Compound; Space group; Case; Method; Result; experiment
K2ZnGeO4; Pca2_1, #29; -; HSE06; "calculated least direct gap 4.81 eV; calculated band gap with spin-orbit coupling 4.78 eV; density 3.77 g/cm³; energy above competing phases -25 meV/atom"; -
monoclinic TaTe2; C2/m, #12; -; optB86b-vdW; "density 9.17 g/cm³; energy above competing phases -40 meV/atom; states at Fermi level 0.36 per eV per atom"; density 9.4 g/cm³
Cu7As; P-6m2; -; r2SCAN+rVV10; volume 12 Å³ per atom; -
ordered In0.5Al0.5O; Pbca, #61; -; HSE06; net magnetic moment 0.0 μB per atom; -
Ruddlesden–Popper Sr4Ti3O10; -; -; r²SCAN; "density 5.06 g/cm³; energy above competing phases -1 meV/atom; cohesive energy 6.33 eV/atom"; -
ordered Hf0.75Zr0.25O2; P1, #1; (1-11) facet; r2SCAN+rVV10; surface energy 1.7 J/m²; -
ZnHfN2; Pna21; -; HSE06; "calculated least direct gap 4.30 eV; calculated band gap with spin-orbit coupling 3.69 eV"; -
PbGe3Se4; Pm, #6; -; HSE06; calculated band gap 1.2 eV; -